amorphous Ge11S44Si6Te39 by r2SCAN with HSE06's shift (remark: a learned potential made the glass; this method failed a lab check: Tauc gap, between like materials) => calculated Tauc gap 0.971 eV